Calculated properties

Calculations on Y<sub>2</sub>ScInN<sub>4</sub> (space group Cmmm, orthorhombic) (-2.4% equibiaxial strain in (001)) with r²SCAN yield a strain energy per atom of 19.71 meV atom⁻¹ and a mean in-plane normal stress in the tension-positive convention of -10.13 GPa.